With DFT-PBEsol, we obtain for Cd2Nb (Fddd, #70) (on the lattice of Mg2Nb) a N(E) within ~0.4 eV of E_F of 0.697 states/eV per atom.